Calculated properties

DFT (PBEsol) run on Hf3SnO8 (space group P-1) finished: total-energy difference E − E(ordered C222) = -2.531 meV per atom
HSE06 hybrid DFT run on SnSi2Ge3 (space group C2221) (remark: doubtful: it includes the strain energy of another functional's geometry) finished: total-energy difference E − E(ordered C222) = -11.96 meV per atom
DFT (PBEsol) run on ordered Hf0.25Ti0.75O2 (space group P2/c), ordering with P2/c symmetry, 25% of pairs unlike finished: total-energy difference E − E(ordered C222) = -1.217 meV per atom